Q: What does r2SCAN+rVV10 give for the reaction GeH4(g) → GeH3* + H* (dissociative adsorption) at neighbouring atoms of two dimers in one row (bare Ge and bare Ge) on clean Si(001)-(2×1) (A = 2.36 nm² per surface cell) (remark: a state with two lone dangling bonds may have a lower, spin-polarized form)?
A: The product-state bond length of the newly formed Ge–Ge bond is 2.41 Å and the new H-Ge bond length in the product is 1.53 Å.

Task: estimate the r2SCAN+rVV10 result for the reaction Ge2H6(g) → Ge2H5* + H* (dissociative adsorption) at the two atoms of one dimer (bare Ge and bare Ge) on otherwise H-terminated Ge(001)-(2×1) (A = 2.56 nm² per surface cell).
Answer: product-state bond length of the newly formed Ge–Ge bond 2.43 Å and new H-Ge bond length in the product 1.54 Å